According to DFT-LDA, a neutral Sn vacancy in a sheet of Cu2SnCl6 (36-atom cell) has a cell spin magnetic moment of 4 μ_B and a largest atomic spin magnetic moment of 0.336 μ_B.

According to BEEF-vdW, a substitutional nitrogen impurity at the carbon site (site 7 of 8) in TaSi7C8 (R3m) (12.5% N substitution) has an average DOS within approximately ±0.4 eV of the Fermi level of 0.113 states/eV per atom.

According to DFT (PBEsol), the (0001) facet of Mg2PdAl (P63/mmc) (film thickness 17.2 Å) has a surface energy σ of 0.88 J/m^2.

According to PET-OMat-S (machine-learned potential), a neutral Ag vacancy in ScAgSe2 (P-421m) (32-atom cell, from the pure elements) has a defect formation energy of 0.12 eV.

According to r2SCAN meta-GGA, CaTl3 (Pm-3m) has a ΔEf of -0.28 eV atom⁻¹.

At the DFT (PBEsol) level, a substitutional gallium impurity at the gold site (next to 3 In and 6 Lu) in LuAuIn (P31m) (substitution level 1/9) (remark: doubtful) shows a substitution energy of 0.94 eV.

At the HSE06+D3(BJ) level, an ultrathin sheet of HfVSe4 (P21/m) (N = 2 layers) (remark: doubtful: the cells may be in different spin or electronic states, so their differences needn't come from the stated change) shows a net spin moment of 0.21 μB/atom.

According to DFT (PBEsol), a neutral germanium antisite on the carbon site in Sc4InGeC2 (P-6m2) (supercell size: 32 atoms) has an average DOS within approximately ±0.4 eV of the Fermi level of 0.522 states/eV per atom.

According to HSE03, a sheet of Pb2GeBr6 (P-31m) (1 layer) has an electron effective mass m* of 0.32 m0.

At the rMS-RPBEl level, a substitutional nitrogen impurity at the carbon site (next to 1 Al and 3 W) in WAlC2 (P3m1) (substitution level 1/18) shows an average DOS within approximately ±0.4 eV of the Fermi level of 0.356 states/eV per atom.

At the r2SCAN meta-GGA level, the (110) facet of Mg2SeTe (I-42d) (film thickness 17.5 Å) shows a surface energy σ of 0.45 J/m^2.

At the r2SCAN meta-GGA level, BaAg2BiP (P4/nmm) shows an average DOS within approximately ±0.4 eV of the Fermi level of 0.231 states/eV per atom.

At the r2SCAN meta-GGA level, the (0001) facet of Co2Si3 (P-3m1) (film thickness 9.3 Å) (remark: doubtful: a missing or small moment may come from starting with too little spin, or none) shows a surface energy σ of 1.69 J/m^2.

At the r2SCAN meta-GGA level, a substitutional silicon impurity at the aluminum site in Ga5AlSb6 (Pmm2) (substitution level 1/4) (remark: doubtful) shows a substitution energy of 1.45 eV.

According to DFT-LDA, a substitutional palladium impurity at the nickel site in Y2NiAl4Si2 (C2/m) (substitution level 1/4) has an average DOS within approximately ±0.4 eV of the Fermi level of 0.341 states/eV per atom.

At the OFR2 level, a substitutional lead impurity at the rhodium site in A15 Nb3Rh (substitution level 1/8) (remark: doubtful: it includes the strain energy of another functional's geometry) shows a substitution energy of 1.86 eV.